| compound | space group | system | method | remark | result |
|---|---|---|---|---|---|
| InYBa2S5 | #36 | - | r²SCAN+rVV10 and r²SCAN | - | stiffness matrix element C11 103 GPa; stiffness matrix element C12 26.5 GPa; stiffness matrix element C13 35.5 GPa; stiffness matrix element C22 55.0 GPa; stiffness matrix element C23 31.8 GPa; stiffness matrix element C33 68.9 GPa |
| Zn2CaAs2 | #164 | p-type conduction | r²SCAN + spin-orbit coupling | The undoped crystal's own electrons and holes change the coefficient by 10 μV/K or more up to 10¹⁸ per cm³ at 900 K, and the second set's often at heavier doping and lower temperature too. Those values hang on the gap, and on giving electrons and holes the same relaxation time. r2SCAN usually makes a gap too narrow. HSE06 gives these bands a gap of 1.18 eV | Seebeck coefficient at 900 K and a carrier concentration of 1e+18 cm⁻³ 362 μV/K; Seebeck coefficient at 900 K and a carrier concentration of 1e+19 cm⁻³ 375 μV/K; Seebeck coefficient at 900 K and a carrier concentration of 1e+20 cm⁻³ 200 μV/K; Seebeck coefficient at 900 K and a carrier concentration of 1e+21 cm⁻³ 82 μV/K |